An O atom (bonded to 1 In, 1 Ga and 1 Zn; 2.93 Å from the defect) at an O vacancy (charge 0; the missing O was bonded to 2 Ga and 1 Zn; nearest metals Ga at 1.6 Å, Ga at 1.6 Å, Zn at 2.0 Å, Zn at 3.8 Å and In at 3.8 Å) in amorphous form of InGaZnO₄ was studied in LAK on r2SCAN geometries (remark: such values missed their lab check; a learned potential made the glass), where its quadrupole coupling C_Q of ¹⁷O equals 5.28 MHz.

Within r2SCAN, an O atom (bonded to 2 Ga and 1 Zn; 2.87 Å from the defect) at an O vacancy (charge 0; the missing O was bonded to 2 Ga and 1 Zn; nearest metals Ga at 1.5 Å, Ga at 1.8 Å, Zn at 2.7 Å, Ga at 3.4 Å and Zn at 3.5 Å) in a-In–Ga–Zn–O with cation ratio In:Ga:Zn = 1:3:2 (remark: such values missed their lab check; a learned potential made the glass; the sign means little, as η is near 1) is found to have a quadrupole coupling C_Q of ¹⁷O of 3.78 MHz and a field-gradient asymmetry η of 0.92.